First-principles data

We ran r²SCAN on Fe₂PdNi₅ in I4/mmm (remark: doubtful: it includes the strain energy of another functional's geometry) and found that its ΔH_mix relative to Ni₃Fe (Pm3̄m) and Pd₃Fe (Pm3̄m) is 39.51 meV/atom.